Calculated properties

Crystal & Case & Method & Remark & Quadrupole interaction constant C_Q of the ⁷¹Ga nucleus [MHz] \\
\hline
InGaZnO$_4$ (amorphous, quench rate = 270 K/ps) & Ga atom (bonded to 4 O; 3.91 Å from the defect) at an O vacancy holding two H (charge +2; as one H on metal and a hydroxyl; the missing O was bonded to 2 Ga and 1 Zn; nearest metals Ga at 1.8 Å, Zn at 1.9 Å, Ga at 2.4 Å, In at 2.8 Å and Zn at 3.6 Å) & HSE06 on r2SCAN geometries & such values missed their lab check; a learned potential made the glass; includes a lasting rearrangement of the glass; the sign means little, as η is near 1 & -6.7 \\